First-principles data

When the (012) surface of NiCu in Pmmn (ending in NiCu over NiCu) is calculated with DFT-r2SCAN, the local magnetic moment of the topmost Ni atoms is 0.72 μ_B.
When the (010) surface of CrSn(PO4)2 in P21/m (ending in 2 O over CrSnP2O4) is calculated with r2SCAN+U, the local magnetic moment of the topmost Cr atoms is 3.04 μ_B.